TiVW$_{2}$N$_{2}$ (Imm2) / vdW-DF3-opt2 / formation energy from the elements -0.78 eV atom⁻¹
Ag$_{2}$CdSiS$_{4}$ (Pmn2$_{1}$), (010) plane strained biaxially by +1.6% / DFT (PBEsol) / E$_{strained}$ − E$_{unstrained}$ 2.771 meV per atom / ⟨σ$_{∥}$⟩ (tension positive) 1.308 GPa
KCdP (P4/nmm) / HSE06 hybrid DFT / computed VBM–CBM gap 1.21 eV
PtRh$_{3}$Cu$_{2}$Al$_{6}$ (I4mm) / PET-OMAD-S (machine-learned potential) / B$_{0}$ 163 GPa